First-principles data

Task: estimate the HSE06+D3(BJ) result for a near-interface V_O–H complex for a-Al2O3 on SnO(001) (depth in SnO = 2.7 Å, relative to interface 1) (remark: one site in one model; one charge is only metastable; includes a wider rearrangement of the stack; its depth differs with its charge; this method missed its lab check).
Answer: Fermi level position above the SnO VBM where the stable charge state changes between 0 and -1 0.82 eV